Computed values

Calculations on interfacial diffusion of Mn at the Cu(111)/α-Al2O3(0001) coincidence interface with O termination (13:4 coincidence cell, rotation angle 13.9°, Al2O3 strained by -4.2% and -4.2%) with RPBE (remark: the same calculation in r2SCAN missed its lab check; an idealized interface; metastable, as the host can rebuild around the defect) yield a Mn_Cu–V_Cu pair migration barrier along [-101] of 1.27 eV and a Mn_Cu–V_Cu pair migration barrier along [1-21] of 1.27 eV.